Simulation summary

* AlTa₃C₂ MAX phase, p-type transport: HSE06 with spin–orbit coupling Seebeck coefficient at 300 K and a carrier concentration of 1e+18 cm⁻³ -19 μV K⁻¹, Seebeck coefficient at 300 K and a carrier concentration of 1e+19 cm⁻³ -15 μV K⁻¹, Seebeck coefficient at 300 K and a carrier concentration of 1e+20 cm⁻³ 20 μV K⁻¹, Seebeck coefficient at 300 K and a carrier concentration of 1e+21 cm⁻³ 37 μV K⁻¹
* LiErSe2 (space group R-3m): r2SCAN one-dimensional rms displacement of Li atoms at 298 K 0.196 Å, one-dimensional rms displacement of Er atoms at 298 K 0.093 Å, one-dimensional rms displacement of Se atoms at 298 K 0.093 Å
* Cs3BiO3 (space group P213): r²SCAN+rVV10 maximum phonon wavenumber 607 1/cm, highest long-wavelength LO phonon frequency ωLO 607 1/cm, mean vibrational frequency 176 1/cm, Debye temp. (from avg. phonon frequency) 337 K, widest phononic band gap 216 1/cm, vibrational energy at 0 K 32.7 meV per atom
* SnZnMgF₆ (space group P312, trigonal), electron transport: HSE06 with spin–orbit coupling (PF/τ)_max (300 K, abs(S) ≥ 100 μV/K) 3.2 ×10¹⁰ W/(m K² s), (PF/τ)_max (600 K, abs(S) ≥ 100 μV/K) 20 ×10¹⁰ W/(m K² s)